According to HSE06 hybrid DFT, InOF (Pmn21) (remark: or more) has a minimum same-k energy spacing from the lowest conduction band to the next near the conduction band minimum in HSE06 of 3 eV and a smallest HSE06 direct gap between the first and second conduction bands near the band edge (up to 5 eV) of 5.00 eV.

At the HISS level, GaCd₂CuSe₄ (I4̄2m) shows a band gap calculated with HISS of 1.78 eV and an offset of the lowest direct gap above the band gap calculated with HISS of 0.00 eV.

At the the study of a defect (r2SCAN, against HSE06's band edges) level, the Znᵢ defect in CaBa₂O₃ (P3̄m1) shows a formation energy of the defect with the Fermi level at mid-gap, under growth conditions that favour it of -0.10 eV and a formation energy of the interstitial with the Fermi level at midgap, referenced to the pure element of -0.19 eV.

According to r2SCAN meta-GGA, MoYB₄ (Pbam) has a mass density of 5.96 g/cm^3, an energy relative to the most stable decomposition products of -41 meV atom⁻¹ and an atomization energy per atom of 6.43 eV per atom.